DFT results

Calculations on the (10-11) surface of AlB2-type CrB2 (P6/mmm) (7.7 Å film) with TM yield a magnetization M of 0.12 μB per atom.
With r²SCAN+rVV10, we obtain for CrRb2Cl4 (I4/mmm) a magnetization M of 0.57 μB per atom.
With r2SCAN, we obtain for Mn7Nb6 (10-11) (R-3m) (12.4 Å film) (remark: doubtful) a magnetization M of 0.90 μB per atom.
Calculations on CuPtCo (110) (P4mm) (3.8 Å film) with PBEsol yield a magnetization M of 0.74 μB per atom.
With AM05, we obtain for CrNa3SiCO7 (P21/m) a magnetization M of 0.23 μB per atom.
Calculations on Co5GaB2 (Immm) with HSE06 (remark: doubtful: it relaxed to a cell whose proportions differ from the given one's by over 8%) yield a magnetization M of 0.91 μB per atom.
Calculations on the (311) surface of MoO2 (Fm-3m) (8.9 Å film) with TASK yield a magnetization M of 0.67 μB per atom.
Calculations on the (001) surface of SrAgCrTe3 (P21/m) (9.4 Å film) with HSEsol yield a magnetization M of 0.50 μB per atom.